crystal & symmetry & method & remark & formation energy [eV/atom] \\
\hline
YScSi$_2$ (yttrium scandium silicide) & Amm2, No. 38 & hybrid DFT (HSE06) & - & -0.89 \\
Cd-Y-Zn compound CdYZn$_4$ & P6/mmm, No. 191 & DFT (PBEsol) & - & -0.26 \\
LiNaPbSe$_4$Zn & Pc, No. 7 & DFT (PBEsol) & - & -0.62 \\
In$_4$N$_3$P & P$\bar{4}$3m, No. 215 & AM05 & - & 0.03 \\
ordered In$_{0.5}$Al$_{0.5}$TiSb$_2$ & R3m, No. 160 & SevenNet-0 (machine-learned potential) & - & -0.09 \\
Br$_2$CoF$_2$K$_2$ & C2/m, No. 12 & hybrid DFT (HSE06) & - & -2.17 \\
ordered Mg$_{0.2}$Zn$_{0.8}$O & I$\bar{4}$m2, No. 119 & vdW-DF2 & - & -1.99 \\
Al$_2$GaAs$_3$ (aluminum gallium arsenide) & R3, No. 146 & hybrid DFT (HSE06) & - & -0.56 \\
InGaSc$_4$N$_6$ (indium gallium scandium nitride) & Cm, No. 8 & DFT (r2SCAN) & - & -1.40 \\
Ru-Rh-Al compound Ru$_3$RhAl$_4$ & Cmmm, No. 65 & DFT-LDA & - & -0.77 \\
Zr$_3$Pd$_4$P$_4$ (zirconium palladium phosphide) & I$\bar{4}$2m, No. 121 & DFT (PBEsol) & - & -0.89 \\
Br$_4$Cl$_2$K$_2$Ti & I4/mmm, No. 139 & DFT (PBEsol) & - & -1.69 \\
CuAgK₂Te₂ & P6̄m2 & PBEsol+D3(BJ) & doubtful: it relaxed to a cell whose proportions differ from the given one's by over 8% & -0.49 \\
Sr$_2$RuH$_6$ (strontium ruthenium hydride) & Fm$\bar{3}$m, No. 225 & DFT-LDA & - & -0.76 \\
La$_6$OSTe$_4$ & C2/m, No. 12 & MACE-MPA-0 (machine-learned potential) & - & -1.84 \\
LiCdSb (lithium cadmium antimonide) & P6$_3$mc, No. 186 & DFT (r2SCAN) & - & -0.44 \\
BaS$_2$Se$_2$Tl$_2$ & Cccm, No. 66 & MACE-MPA-0 (machine-learned potential) & - & -0.75 \\
Ca-In compound CaIn$_3$ & Pm$\bar{3}$m, No. 221 & MS1 & - & -0.38 \\
VSi (vanadium silicide) & Pnma, No. 62 & r2SCAN+rVV10 & doubtful: it includes the strain energy of another functional's geometry & -0.43 \\
Tl2Na2TiTe4 & C222 & DFT (r2SCAN) & - & -0.70 \\
Zr-Au-Fe-Co compound Zr$_3$Au$_6$Fe$_2$Co & C2/m, No. 12 & DFT (r2SCAN) & - & -0.06 \\
AsPd$_5$Si & P4/mmm, No. 123 & MACE-MPA-0 (machine-learned potential) & - & -0.40 \\
ordered PbSe$_{0.6}$Te$_{0.4}$ & R3m, No. 160 & DFT (PBEsol) & - & -0.25 \\
ZrTi$_2$TaN$_4$ (zirconium titanium tantalum nitride) & R3m, No. 160 & rSCAN & doubtful: it includes the strain energy of another functional's geometry & -1.73 \\